Calculated properties

According to PET-MAD-S 1.6 (machine-learned potential), an ordered Hg0.4Zn0.6Se0.2Te0.8(11-20) slab [#160] (4.4 Å thick film) has a specific surface energy of 0.23 J/m2.
At the LDA level, the (110) surface of V4CrMn [P4/mmm] (6.1 Å film) (remark: doubtful: it includes the strain energy of another functional's geometry) shows a specific surface energy of 3.51 J/m2.
At the GGA-PBEsol level, the (10-11) surface of Ca4Ga2Al [R-3m] (8.7 Å film) shows a specific surface energy of 0.88 J/m2.
At the PET-OMat-S (machine-learned potential) level, a BaGaAlTe4(100) slab [#125] (8.4 Å thick film) shows a specific surface energy of 0.15 J/m2.
According to HSE, a CoNi2B(110) slab [#63] (7.8 Å thick film) (remark: doubtful: it includes the strain energy of another functional's geometry) has a specific surface energy of 2.41 J/m2.
At the GGA-PBEsol level, a TlFeBr3(010) slab [#62] (5.7 Å thick film) shows a specific surface energy of 0.08 J/m2.
According to HISS, a Ba8Pt3Pd2(110) slab [#12] (22.9 Å thick film) (remark: doubtful: it includes the strain energy of another functional's geometry) has a specific surface energy of 0.41 J/m2.
According to rev-vdW-DF2, a Si3C(001) slab [#63] (10.0 Å thick film) (remark: doubtful: it includes the strain energy of another functional's geometry) has a specific surface energy of 1.67 J/m2.
According to PET-MAD-S 1.6 (machine-learned potential), a Ca2LaIr(010) slab [#62] (4.8 Å thick film) has a specific surface energy of 0.64 J/m2.
According to MACE-MPA-0 (machine-learned potential), a La3Al2Sn2(100) slab [#71] (8.8 Å thick film) has a specific surface energy of 0.84 J/m2.
At the PET-MAD-S 1.6 (machine-learned potential) level, the (010) surface of KAsF6 [C2/m] (11.5 Å film) shows a specific surface energy of 0.11 J/m2.
At the SG4 level, a Ti2NiAs(010) slab [#11] (3.6 Å thick film) (remark: doubtful: it includes the strain energy of another functional's geometry) shows a specific surface energy of 2.13 J/m2.
At the r2SCAN+rVV10 level, the (100) surface of NaAgIn2Te4 [I-42m] (6.4 Å film) shows a specific surface energy of 0.61 J/m2.
At the LDA level, a Zr5TiZn6(010) slab [#65] (6.9 Å thick film) (remark: doubtful: it includes the strain energy of another functional's geometry) shows a specific surface energy of 1.96 J/m2.
According to LDA, the (10-10) surface of Ni3Al [P63/mmc] (8.7 Å film) (remark: doubtful) has a specific surface energy of 2.38 J/m2.
According to PET-OMat-S (machine-learned potential), an YFeSi(100) slab [#129] (6.0 Å thick film) has a specific surface energy of 1.51 J/m2.